Simulation summary

According to r2SCAN+rVV10, Pt(111)/TiO2-ended BaTiO3(001) (cubic perovskite type) has an interfacial spacing d of 2.24 angstrom.